Simulation summary

We ran DFT-PBEsol on an individual V atom on the (111) surface of Pd (remark: the same calculation in r2SCAN+rVV10 missed its lab check on barriers; functionals disagree on its spin) and found that its adatom migration barrier for hopping in the most favourable direction is 0.202 eV. When a single C adatom on bare W-terminated WC(0001) is calculated with rev-vdW-DF2 (remark: the same calculation in r2SCAN+rVV10 missed its lab check on barriers), the adatom migration barrier for hopping in the most favourable direction is 0.683 eV. We ran r²SCAN+rVV10 on an isolated F adatom on the bare InAs(110) surface (remark: this method missed its lab check on barriers) and found that its adatom migration barrier for hopping in the most favourable direction is 0.315 eV. When a single Ni adatom on monolayer WS2 under 3% of biaxial tension is calculated with DFT-PBEsol (remark: the same calculation in r2SCAN+rVV10 missed its lab check on barriers), the adatom migration barrier for hopping in the most favourable direction is 0.879 eV. We ran DFT-PBEsol on a single Ni adatom on graphene under 1.5% of biaxial tension (remark: the same calculation in r2SCAN+rVV10 missed its lab check on barriers) and found that its adatom migration barrier for hopping in the most favourable direction is 0.415 eV. We ran DFT-PBEsol on one Al adatom on Al(111) with substitutional Ga at x = 0.25 in the first atomic layer (remark: not checked against measurements; the added element's arrangement is assumed) and found that its adatom migration barrier for hopping in the most favourable direction is 0.055 eV and its Ea for exchange with a surface atom is 0.403 eV. When an isolated Na adatom on H-terminated Ge(100)-(2×1) (one H per dimer atom) is calculated with HSE06//r²SCAN+rVV10 (remark: the same calculation in r2SCAN+rVV10 missed its lab check on barriers; it lies within the top layers, so is no ordinary adatom; may depend on the cell and k-mesh), the adatom migration barrier for hopping in the most favourable direction is 0.023 eV and the Ed (hopping, second easiest direction) is 0.276 eV. When a single Ir adatom on bare α-quartz SiO2(0001), closed by siloxane bridges is calculated with rev-vdW-DF2 (remark: the same calculation in r2SCAN+rVV10 missed its lab check on barriers), the adatom migration barrier for hopping in the most favourable direction is 1.114 eV.